{"formula": "PbWS3Se", "sg": "No. 156", "case": "same cell size and shape as SnWS3Se", "xc": "DFT-LDA", "density of states within about 0.2 eV of the Fermi energy [states/eV per atom]": 0.344}
{"formula": "Ge3C2", "sg": "No. 44", "xc": "rev-vdW-DF2", "maximum first-shell bond length around carbon [angstrom]": 1.949}